Simulation summary

Formula & Space group & System & Functional & Remark & Result \\
\hline
short-circuited TiN(111)/Pca2_1-HfO2(001)/TiN(111) heterostructure with each electrode terminated by its Ti plane & - & 8 cation planes thick, rock-salt TiN strained to fit the film, abrupt single-domain model, polarization counted from cubic fluorite, with 1/2 O removed and 1/2 F added for each outermost cation at its top interface, polarized away from the top interface & TASK on r²SCAN+rVV10 geometries & not checked against measurements & ΔΦBn (top interface, vs. stoichiometric interface) 0.19 eV \\
cubic yttrium(III) oxide & - & Co on the Y site (Co_Y), charge -2, spin 1, on the Y site with 6 O at a mean 2.28 Å, about C1 symmetry, nucleus: O with 3 Y at 2.16 to 2.23 Å, 2.86 Å from the atom with the most spin & r²SCAN on HSE06 geometries & in a test radical the isotropic part was over 25% off the all-electron value & ¹⁷O isotropic hyperfine coupling constant -5.22 MHz; ¹⁷O dipolar hyperfine coupling T (A∥ = a_iso + 2T) -1.79 MHz \\
diamond-cubic germanium & Fd-3m & As–vacancy pair (As_Ge–Va_Ge), at the measured lattice, charge 0, spin 1/2, about Cs symmetry, nucleus: Ge with 4 Ge at 2.44 to 2.47 Å, 4.19 Å from the atom with the most spin, mean of 2 alike & HSE06 & probably depends on the cell's size; sensitive to the k-mesh; rough, as it's sensitive to the k-mesh; the isotropic part lacks core polarization & smallest-magnitude principal value of the ⁷³Ge hyperfine tensor -4.05 MHz; germanium-73 hyperfine tensor eigenvalue with the middle absolute value -4.31 MHz; principal ⁷³Ge HFCC of greatest magnitude -11.6 MHz \\
oxygen vacancy near the interface between Al2O3 and In-terminated InAs(001) & - & 3.2 Å into the amorphous Al2O3 from interface 2, the lower cation-terminated (001) face of InAs against Al2O3, at a site bonded to 3 Al, Fermi level at the VBM of InAs, against O2 molecules & r2SCAN & one site in one model; not checked against measurements & defect formation energy in charge state +1 5.90 eV \\
baddeleyite (zirconium oxide) & - & Ga–Nb defect pair (Ga_Zr–Nb_Zr), charge 0, atom: Ga with 6 O at 1.92 to 2.21 Å, part of the defect & PBEsol ΔSCF on r²SCAN geometries & such values missed their lab check, which had only other elements & Ga 2p XPS chemical shift vs. Ga on the Zr site (q = -1) 0.13 eV \\
reaction Hf(cyclo[CCHCHCHCH])CpCl* → HfCpCl* + cyclo[CCHCHCHCH]* on Hf/N-terminated HfN(100) & - & - & r²SCAN+rVV10//rev-vdW-DF2 & this method puts whole depositions too far uphill & surface reaction energy ΔE, each adsorbate in its own cell 0.67 eV \\
ordered Hf0.5Zr0.5O2 & Pc & Al–W defect pair (Al_Zr–W_Hf), polar orthorhombic phase, Hf and Zr in alternate (001) planes, charge +2, spin 1/2, about C1 symmetry, nucleus: Hf with 7 O at 2.00 to 2.31 Å, 2.28 Å from the atom with the most spin & r²SCAN on HSE06 geometries & - & atomic spin population (Voronoi partitioning) -0.007 electrons \\
second transition state in the aqueous cleavage of the Si-H bond of Si(OSiH3)(SiH3)2-H (a cluster model of silicon's native oxide) by HF with H3O⁺ & - & 3 further explicit waters, etchant at 1 mol/L, its parts already together, associative path; at this point: H transfer & B3LYP-D4/C-PCM & - & Si–H distance to the leaving group 1.485 Å; imaginary frequency magnitude 113 cm^-1 \\
gas-phase dissociation AlMe2(iPr-amd) → AlMe(iPr-amd) + CH3 & - & iPr-amd: N,N'-diisopropylacetamidinato & B2GP-PLYP-D3(BJ)//ωB97X-D3(BJ) & not checked against measurements & bond dissociation energy D_0 3.62 eV \\
RbNbO3 perovskite & - & stress-free, space group Amm2, pseudocubic axes a ≤ b ≤ c, single domain at 0 K and fixed strain & PBEsol & the same calculation in r2SCAN+rVV10 missed its lab check; the perovskite cell is probably only metastable; the soft mode is very sensitive to the pseudopotentials; the cell is polar, so this may be a frozen ferroelectric's response; one mode may be slightly unstable & a-axis relative permittivity between −1 and +1 MV/cm 174; field-induced polarization along a at 1 MV/cm 15.33 μC/cm2; capacitive energy density at an a-axis electric field of 1 MV/cm 4.46 J/cm³ \\
H interstitial within a freestanding 1T-ZrSe2 monolayer & - & - & r²SCAN+rVV10 + spin-orbit coupling & the same atoms are lower as another defect; such values missed their lab check & (+/−) thermodynamic transition level above the valence band edge 0.15 eV; (+/−) thermodynamic transition level below the conduction band edge 0.54 eV; position of the +1/-1 defect transition level relative to E_vac -5.68 eV \\
w-ZnO:Cd with Cd at 8.33% of cation sites & - & (0001) film at +1% biaxial strain, one quasi-random Zn44Cd4O48 cell, uniform polarization reversal through the layered hexagonal structure & r2SCAN & the same calculation in r2SCAN+rVV10 missed its lab check; real films switch at far lower fields & intrinsic coercive field from the maximum slope of the switching path, forward 23.0 MV/cm; backward intrinsic coercive field (maximum-slope estimate from the switching path) 23.0 MV/cm \\
Ru54Al36O10 in the amorphous state & - & melt-quenched, atoms at rest & r²SCAN + Kubo-Greenwood on PBEsol geometries & this method missed its lab check on glasses; its elements have begun to separate, so it may depend on the cell's size; a learned potential made the glass & residual dc resistivity 209 μΩ-cm \\
the aqueous cleavage of the Si-O bond of SiF3-OGa(OH)2(H2O) (a cluster model of a silicate of Ga) by HF2⁻ & - & 3 further explicit waters, etchant at 1 mol/L, associative path & r²SCAN-D4/SMD//B3LYP-D4 & this method missed its lab check; the change with temperature is unreliable; the metal has fewer neighbors than in many solids, so may react far more easily than its film; the metal may hold too few waters; forms with a further bridge, which can be much lower, were left out & log10 of the Eyring rate constant per bond (s⁻¹) at 80 °C and 1 M etchant 5.7 \\
HfO2 (amorphous, 6.7 surface OH per nm²) & - & N atom (in a molecule with no bond to the surface; bonded to H and 2 C) of intact adsorbed pyrrole, coverage 0.84 per nm² & HSE06 ΔSCF on r²SCAN+rVV10 geometries & not checked against measurements; one small patch, and a learned potential made the glass & core-level N 1s binding-energy shift (relative to N bonded to H and 2 C in gaseous pyrrole) -0.90 eV \\
zinc-blende Si0.5Ge0.5 & - & Sn–vacancy defect pair (Sn_Ge–Va_Si), an ordered alloy, in its lowest form at each charge & HSE06 & the spin is unsure; not checked against measurements & (0/−) thermodynamic transition level above the valence band edge 0.47 eV; ∂(ε(0/-1) − E_VBM)/∂P -11 meV/GPa; rate of change with pressure of EC − ET for the (0/-1) level -7 meV/GPa \\